Computed values

Within r2SCAN, a Pd5B2 contact on c-BN (001) is found to have an interface energy E_int of 3.31 J/m^2.
Within r2SCAN+rVV10, C2/m CoGe (110)/R-3m PtCoO2 (11-20) is found to have a work per unit area to separate the interface into two free surfaces of 2.71 J/m^2, a shortest interfacial contact distance of 1.86 Å and a contact potential difference Φ(film) − Φ(substrate) of 0.02 eV.